Calculated properties

CSi7 (space group No. 115), +1.5% [110] uniaxial strain | MACE-MPA-0 (machine-learned potential) | volume per atom: 17.6 A^3/atom
gallium niobate (space group No. 12), +1.5% [100] uniaxial strain | PBEsol (remark: doubtful) | hole effective mass (harmonic mean over directions): 2.513 m₀
Rb2Cd2PBi (space group No. 99) | LAK (remark: doubtful: it includes the strain energy of another functional's geometry) | ΔEf: -0.39 eV/atom
C14H12N2S4 (space group No. 2), at a pressure of 2 GPa | HSE06+D3(BJ) | calculated energy band gap: 1.63 eV
TaMoCo4 (space group P-3m1) | r2SCAN (remark: doubtful: two programs disagree under PBEsol) | magnetization M: 1.19 μB/atom
C6H6N2O2Te (space group No. 2), -1% (001) biaxial strain | rVV10 | hole effective mass (harmonic mean over directions): 2.139 m₀ | elastic strain energy: 0.157 meV atom⁻¹ | ⟨σ∥⟩ (tension positive): -0.152 GPa
Ga3Al2P2Sb3 (space group I-4m2) | HSE06 | calculated energy band gap: 0.92 eV
KBe2BO3F2 (space group R32), started as R32 | rSCAN (remark: doubtful: it includes the strain energy of another functional's geometry) | ΔEf: -3.09 eV/atom
InN (space group F-43m), +2.25% shear strain between [110] and [001] | HSEsol | calculated energy band gap: 0.50 eV [experimental value: unstrained InN (zincblende, F-43m): band gap 0.61 eV (direct)]
Ir4Mn (space group No. 12) | PBEsol | volume per atom: 13.6 A^3/atom
SrYLuF8 (space group No. 15) | HSE06 | energy relative to the ordered C2 structure: -0.211 meV atom⁻¹
Ca2HfTiO6 (space group No. 127) | rSCAN (remark: doubtful: it includes the strain energy of another functional's geometry) | ΔEf: -3.57 eV/atom